{"formula": "tetragonal AlFe2Mo", "sg": "#139", "case": "under biaxial strain of -1.5% in the (001) plane", "xc": "PBE", "volume [Å³/atom]": 12.4}
{"formula": "Ruddlesden-Popper O4Sr2Ti", "sg": "#139", "case": "[100] axis strained uniaxially by +2%", "xc": "r2SCAN", "lattice constant c [Å]": 12.54, "density [g/cm³]": 4.929, "mean distance to the nearest neighbour [Å]": 2.111, "shortest distance from O to its first shell of neighbours [Å]": 1.941, "longest distance from O to its first shell of neighbours [Å]": 1.986, "mean transverse strain [%]": -0.433, "observed": "unstrained O4Sr2Ti (I4/mmm): density 4.7 g/cm³; unstrained O4Sr2Ti (K2NiF4 type, I4/mmm): a = 3.88, c = 12.6 Å (X-ray diffraction)"}
{"formula": "rhombohedral Co3NiSi8", "sg": "#166", "case": "under biaxial strain of -1% in the (0001) plane", "xc": "PBEsol", "strain normal to the (0001) plane [%]": 0.784}
{"formula": "orthorhombic Co3Ni2Ru3", "sg": "#25", "xc": "PBEsol", "formation energy [eV/atom]": 0.11}